Calculated properties

Crystal & System & Theory & Remark & Result \\
\hline
anatase-phase TiO$_2$ in which zirconium replaces 1 of the titanium atoms in 8 formula units & P$\bar{4}$2m, cell relaxed at zero pressure & DD-PBE0 on r2SCAN+rVV10 geometries & not checked against measurements & calculated band gap 3.56 eV \\
perovskite GdScO3 & (001) film at +2% biaxial strain, space group P21/m & DFT (LDA) & not checked against measurements; 4f levels left out & calculated band gap 4.47 eV \\
scandium-doped wurtzite GaN (25% of cation sites) & cell relaxed to zero stress, single Ga$_{36}$Sc$_{12}$N$_{48}$ SQS, all units switched together via the layered hexagonal phase & HSE06 on r2SCAN+rVV10 geometries & - & calculated band gap (at the transition state) 2.81 eV \\
planar-constrained hexagonal h-AlN with 4.17% of the cations replaced by Li and 8.33% by Ti & relaxed lattice parameters and positions (zero stress), one Al$_{42}$Ti$_4$Li$_2$N$_{48}$ SQS, no configurational averaging & HSE06 on r2SCAN+rVV10 geometries & this method missed its lab check & calculated band gap (counting any defect levels) 2.70 eV \\
HfO$_2$ in the antipolar Pbca structure with a cation-site Ti doping level of 6.25% & in-plane lattice fixed to the polar phase's (111) plane at +2% biaxial strain, most stable orientation of this phase, one Hf$_{30}$Ti$_2$O$_{64}$ special quasirandom structure & r2SCAN+rVV10 & not checked against measurements & calculated band gap (counting any defect levels) 3.27 eV \\
rutile TiO$_2$ supercell (8 formula units) with 1 Zr substituting for Ti & pseudomorphic (101) layer on IrO$_2$, P$\bar{1}$ symmetry & DD-PBE0 on r2SCAN+rVV10 geometries & not checked against measurements; for one orientation of the dopants & calculated band gap 3.20 eV \\
polar orthorhombic (Pca21) HfO2 with Te on 6.25% of the cation sites & stress-free, one quasi-random Hf30Te2O64 cell & r2SCAN+rVV10 & not checked against measurements & calculated band gap (counting any defect levels) 3.95 eV \\
antipolar orthorhombic (Pbca) HfO2 with Al on 12.5% of the cation sites and compensating vacancies on 3.12% of the O sites, with the dopants filling adjacent cation planes in turn, normal to the polar phase's c axis & stress-free, Hf28Al4O62 cell & HSE06 on r2SCAN+rVV10 geometries & not checked against measurements & calculated band gap (counting any defect levels) 5.70 eV \\
layered hexagonal (held flat) AlN with B on 8.33% of the cation sites & stress-free, one quasi-random Al44B4N48 cell & DFT (PBEsol) & the same calculation in HSE06 missed its lab check & calculated band gap (counting any defect levels) 3.00 eV \\
layered h-GaN (constrained flat) with 50% Sc on the cation sublattice and the dopants restricted to every other c-plane & no external stress, supercell composition Ga$_{24}$Sc$_{24}$N$_{48}$ & DFT (PBEsol) & the same calculation in HSE06 missed its lab check & calculated band gap (counting any defect levels) 0.43 eV \\
monoclinic (P21/c) HfO2 with Sc on 3.12% of the cation sites and Ta on 3.12% of the cation sites & stress-free, one quasi-random Hf30ScTaO64 cell & DFT (PBEsol) & not checked against measurements & calculated band gap (counting any defect levels) 3.60 eV \\
P21/c monoclinic phase of HfO$_2$ with Sb dopants at 18.8% of cation sites and charge-neutralizing O vacancies at 4.69% of sites & relaxed lattice parameters and positions (zero stress), one Hf$_{26}$Sb$_6$O$_{61}$ SQS, no configurational averaging & HSE06 on r2SCAN+rVV10 geometries & not checked against measurements & calculated band gap (counting any defect levels) 2.78 eV \\